Simulation summary

| Compound | Symmetry | Functional | Theoretical min. direct gap [eV] |
|---|---|---|---|
| Y3CuO6 | #2 | TPSSh | 1.938 |